Computed values

crystal  space group  system  measured  theory  result
AlFe2BiO6  #146  Fe-site Ti (site 1 of 2), 1 in 8  -  DFT (PBE)  lattice parameter a 5.260 Å; unit cell dimension c 14.20 Å; avg. dopant–NN distance (6 neighbors) 1.999 Å; relative change in mean atomic volume 0.616 %
HfZr2N3  P-3m1  C substituting for N (next to 6 Zr), 16.7% C  -  DFT (PBEsol)  lattice parameter a 3.222 Å; unit cell dimension c 7.888 Å; avg. dopant–NN distance (6 neighbors) 2.275 Å; relative change in mean atomic volume 1.469 %
Zn2HgCdS4  #156  -  -  DFT (PBE)  lattice parameter a 4.015 Å; unit cell dimension c 13.31 Å; density 5.113 g/cm3; ⟨dNN⟩ 2.432 Å; minimum atomic pair distance r_min 2.343 Å
metallic silver (Ag)  -  -  a = 4.07 Å  DFT (r2SCAN)  lattice parameter a 4.103 Å